First-principles data

Formula  System  Functional  Remark  Result
hydroxylated rutile SnO2(110) with terminal OH groups at 4.7 per nm² and bridging OH groups at 4.7 per nm²  Sn atom (in C2H8NOSn; bonded to O and N, and to 3 O of the surface) of the adsorbed product of the step (O)2Sn(NMe2)2* + H2O → (O)2Sn(NMe2)(OH)* + HNMe2 (earlier: Sn(NMe2)4 binds at O-H and loses NMe2 as HNMe2, then the grafted group loses NMe2 as HNMe2 to another O-H), adsorption density 0.78 nm⁻²  PBEsol ΔSCF on r2SCAN+rVV10 geometries  its lab check passed, but had no case like this; one NMe2 had taken a further hydrogen beforehand, which the equation doesn't show; its calibration, in a metal, may not carry over; the product may have lower forms  Sn 3d5/2 binding energy (referenced to the vacuum level of the adsorbate-free surface, calibrated to one measured line) 492.18 eV
bare CoSi2(111), ending in a Si-Co-Si trilayer  Sn atom (bonded to 2 Cl, and to Si of the surface) of intact adsorbed SnCl4, coverage 0.91 per nm²  RPBE ΔSCF on r2SCAN+rVV10 geometries  its lab check passed, but had no case like this; partly dissociated, with a bond stretched by over 18%; its calibration, in a metal, may not carry over; at best metastable, as a reacted form is lower  Sn 3d5/2 core-level binding energy relative to E_F (calibrated against one experimental peak) 486.11 eV
F-terminated Si(100)-(2×1) (one F per dimer atom)  Sn atom (in C6H18N3Sn; bonded to 3 N, and to F of the surface) of reacted Sn(NMe2)4 (split into C6H18FN3Sn (with F from the slab, with no bond to the surface) and C2H6N (on Si)), adsorption density 0.85 nm⁻²  HSE06 ΔSCF on r2SCAN+rVV10 geometries  its lab check passed, but had no case like this; its calibration, in a metal, may not carry over; other products may be lower  Sn 3d5/2 binding energy (referenced to the vacuum level of the adsorbate-free surface, calibrated to one measured line) 492.70 eV
HfO2(-111) (monoclinic, fluorinated, F coverage 18.3 nm⁻²)  Sn atom (bonded to 4 N) of intact adsorbed Sn(NMe2)4, adsorption density 0.76 nm⁻²  HSE06 ΔSCF on r2SCAN+rVV10 geometries  its lab check passed, but had no case like this; the surface is metastable, as it has a lower form; its calibration, in a metal, may not carry over; a bond of the surface opens  Sn 3d5/2 binding energy (referenced to the vacuum level of the adsorbate-free surface, calibrated to one measured line) 494.33 eV